amorphous In-Zn oxide (In:Zn = 1:1), Zn atom (bonded to 4 O at 1.90 to 2.00 Å), defect-free, quenched sample 6 | r2SCAN with semicore states (remark: such values missed their lab check; a learned potential made the glass) | ⁶⁷Zn quadrupolar coupling constant C_Q 17.7 MHz
amorphous Ga-Zn oxide (Ga:Zn = 1:1), Zn atom (bonded to 5 O at 1.99 to 2.47 Å), defect-free, quenched sample 7 | LAK on r2SCAN geometries (remark: such values missed their lab check; a learned potential made the glass) | ⁶⁷Zn quadrupolar coupling constant C_Q -20.9 MHz
Ga-Zn-O in the amorphous phase (Ga:Zn at. ratio 1:5), Zn atom (bonded to 4 O; 3.34 Å from the defect) at an O vacancy holding one H (charge +1; as H on metal; the missing O was bonded to 2 Ga and 1 Zn; nearest metals Ga at 1.7 Å, Zn at 2.0 Å, Ga at 2.9 Å, Zn at 3.1 Å and Ga at 3.4 Å) | LAK on r2SCAN geometries (remark: such values missed their lab check; a learned potential made the glass) | ⁶⁷Zn quadrupolar coupling constant C_Q -19.5 MHz
Ga-Zn-O in the amorphous phase (Ga:Zn at. ratio 1:2), Zn atom (bonded to 4 O; 3.46 Å from the defect) at an O vacancy (charge +2; the missing O was bonded to 1 Ga and 2 Zn; nearest metals Zn at 2.4 Å, Ga at 2.4 Å, Zn at 3.0 Å, Zn at 3.2 Å and Zn at 3.5 Å) | HSE06 on r2SCAN geometries (remark: such values missed their lab check; a learned potential made the glass) | ⁶⁷Zn quadrupolar coupling constant C_Q -15.5 MHz